Q: What does r2SCAN+U give for Co1 Cu1 Na1 O4 (#10)?
A: The imaginary part of the interband dielectric function at 0.5 eV is 4.2, the imaginary part of the interband dielectric function at 0.75 eV is 3.8, the imaginary part of the interband dielectric function at 1 eV is 5.0, the imaginary part of the interband dielectric function at 1.25 eV is 6.4, the imaginary part of the interband dielectric function at 1.5 eV is 7.0 and the imaginary part of the interband dielectric function at 2 eV is 9.2.

Q: What does r2SCAN give for Ga1 Hf6 Zn1 (#123)?
A: The imaginary part of the interband dielectric function at 3 eV is 13 and the imaginary part of the interband dielectric function at 5 eV is 8.3.

Q: What does r2SCAN give for Cu2 Sc1 Sn2 Zr1 (#156)?
A: The imaginary part of the interband dielectric function at 3 eV is 16 and the imaginary part of the interband dielectric function at 5 eV is 12.

Q: What does r2SCAN give for Au4BiSb (Amm2)?
A: The imaginary part of the interband dielectric function at 0.5 eV is 59, the imaginary part of the interband dielectric function at 0.75 eV is 56, the imaginary part of the interband dielectric function at 1 eV is 46, the imaginary part of the interband dielectric function at 1.25 eV is 36, the imaginary part of the interband dielectric function at 1.5 eV is 27 and the imaginary part of the interband dielectric function at 2 eV is 22.

Q: What does r2SCAN give for Cu5 Ge1 (#155)?
A: The imaginary part of the interband dielectric function at 0.5 eV is 103, the imaginary part of the interband dielectric function at 0.75 eV is 93, the imaginary part of the interband dielectric function at 1 eV is 51, the imaginary part of the interband dielectric function at 1.25 eV is 34, the imaginary part of the interband dielectric function at 1.5 eV is 22 and the imaginary part of the interband dielectric function at 2 eV is 12.

Q: What does r2SCAN give for Ag5 Li6 Zn1 (#12)?
A: The imaginary part of the interband dielectric function at 0.5 eV is 67, the imaginary part of the interband dielectric function at 0.75 eV is 41, the imaginary part of the interband dielectric function at 1 eV is 33, the imaginary part of the interband dielectric function at 1.25 eV is 17, the imaginary part of the interband dielectric function at 1.5 eV is 12 and the imaginary part of the interband dielectric function at 2 eV is 5.9.

Q: What does r2SCAN give for Au1 Ca2 Zn2 (#12)?
A: The imaginary part of the interband dielectric function at 0.5 eV is 106, the imaginary part of the interband dielectric function at 0.75 eV is 60, the imaginary part of the interband dielectric function at 1 eV is 33, the imaginary part of the interband dielectric function at 1.25 eV is 20, the imaginary part of the interband dielectric function at 1.5 eV is 16 and the imaginary part of the interband dielectric function at 2 eV is 11.

Task: estimate the r2SCAN result for ScZr2P3 (Pnma).
Answer: imaginary part of the interband dielectric function at 3 eV 12 and imaginary part of the interband dielectric function at 5 eV 9.6

Q: What does r2SCAN give for La4Ag3O4S4 (I-42m)?
A: The imaginary part of the interband dielectric function at 0.5 eV is 6.7, the imaginary part of the interband dielectric function at 0.75 eV is 1.8, the imaginary part of the interband dielectric function at 1 eV is 2.3, the imaginary part of the interband dielectric function at 1.25 eV is 1.1, the imaginary part of the interband dielectric function at 1.5 eV is 0.58 and the imaginary part of the interband dielectric function at 2 eV is 0.58.

Task: estimate the r2SCAN result for As4 Au3 Pd1 Sr2 (#115).
Answer: imaginary part of the interband dielectric function at 0.5 eV 47, imaginary part of the interband dielectric function at 0.75 eV 55, imaginary part of the interband dielectric function at 1 eV 34, imaginary part of the interband dielectric function at 1.25 eV 19, imaginary part of the interband dielectric function at 1.5 eV 11 and imaginary part of the interband dielectric function at 2 eV 8.6

Task: estimate the r2SCAN result for Ir1 Zn6 (#225).
Answer: imaginary part of the interband dielectric function at 0.5 eV 61, imaginary part of the interband dielectric function at 0.75 eV 93, imaginary part of the interband dielectric function at 1 eV 38, imaginary part of the interband dielectric function at 1.25 eV 20, imaginary part of the interband dielectric function at 1.5 eV 12 and imaginary part of the interband dielectric function at 2 eV 11

Q: What does r2SCAN give for In1 La2 Mg1 (#47)?
A: The imaginary part of the interband dielectric function at 0.5 eV is 72, the imaginary part of the interband dielectric function at 0.75 eV is 45, the imaginary part of the interband dielectric function at 1 eV is 34, the imaginary part of the interband dielectric function at 1.25 eV is 31, the imaginary part of the interband dielectric function at 1.5 eV is 22 and the imaginary part of the interband dielectric function at 2 eV is 23.